First-principles data

| Crystal | Space group | Case | Theory | Remark | Net moment [μB per atom] |
|---|---|---|---|---|---|
| Cr$_{2}$O$_{5}$Sr | No. 11 | - | PBEsol | - | 0.0 |
| Ce$_{2}$O$_{2}$S | No. 164 | +3% biaxial strain in the (0001) plane | optB86b-vdW+U | - | 0.4 |
| CoPt$_{7}$ | No. 225 | on the lattice of Ru7Co | PBEsol+SOC | - | 0.4 |
| Co$_{4}$Ga$_{2}$MnV | No. 166 | -1.5% biaxial strain in the (0001) plane | r2SCAN | - | 0.8 |
| Cd$_{4}$Fe$_{5}$Mn | No. 123 | - | HSE06 | - | 1.7 |
| Np$_{2}$Rh$_{2}$Sn | No. 127 | +3% uniaxial strain along [001] | HSE06 | - | 1.5 |
| Al$_{3}$Fe$_{2}$ | No. 164 | - | HSE06 | not the ground state | 0.9 |
| V3PO7 | R3m | spins 120° order | PBEsol | - | 0.0 |
| GaVZn | No. 194 | at 6 GPa | PBEsol+SOC | - | 0.3 |
| CrMg$_{2}$N$_{4}$Ta | No. 10 | +0.75% uniaxial strain along [100] | HSE06 | - | 0.0 |
| Ca$_{3}$CoO | No. 221 | spins up-up-down | optPBE-vdW | - | 0.1 |
| Au$_{2}$U | No. 65 | +3% biaxial strain in the (001) plane | HSE06 | - | 0.0 |
| NbCrSe5 | P21/m | - | rev-vdW-DF2 | - | 0.4 |
| CsS$_{2}$Tm | No. 166 | - | LDA (VWN) | - | 0.5 |
| ZrMnIrSn | F-43m | on the lattice of TiMnIrSn | r2SCAN | doubtful | 0.8 |
| CoPt6Ni5 | Cmmm | - | r2SCAN | - | 0.7 |
| SrCo2O3 | Cmmm | +1.12% shear strain between [001] and [010] | PBEsol | doubtful | 0.4 |
| CoCuIrZn | No. 216 | - | PBEsol | - | 0.5 |
| Co$_{3}$GaRu$_{2}$ | No. 65 | - | PBEsol | - | 0.5 |
| Ca$_{2}$O$_{4}$Ru | No. 64 | at 8 GPa | MN15-L | - | 0.3 |
| GeI$_{6}$Mn$_{2}$ | No. 162 | - | r2SCAN+rVV10 | - | 1.1 |
| NiPS$_{3}$ | No. 12 | +3% uniaxial strain along [100] | HSEsol | - | 0.0 |
| NpOSe | No. 129 | +1.6% uniaxial strain along [100] | TASK | - | 1.0 |
| OsReO6 | - | sheet | r2SCAN | - | 0.2 |
| Ba2SrFe3O9 | P-3m1 | +0.75% shear strain between [11-20] and [1-100] | r2SCAN+rVV10 | - | 0.8 |
| Ba$_{2}$FeO$_{6}$Ta | No. 123 | +1.6% biaxial strain in the (001) plane, other dimensions held | GAM | not the ground state | 0.5 |
| CoPd$_{5}$ | No. 155 | -3% biaxial strain in the (0001) plane, other dimensions held | r2SCAN | - | 0.6 |
| CrPt2Cd | P4/mmm | +1.2% uniaxial strain along [110] | r2SCAN | - | 0.0 |
| AsGeNiZr | No. 129 | - | r2SCAN-L | - | 0.1 |
| CsTe$_{5}$TiU | No. 51 | +0.8% biaxial strain in the (001) plane | HSE06 | - | 0.3 |
| CoIrAl | F-43m | spins up-up-down | v2-sregTM | - | 0.2 |
| CrPdSe$_{4}$ | No. 10 | spins ferromagnetic | r2SCAN+rVV10 | - | 0.4 |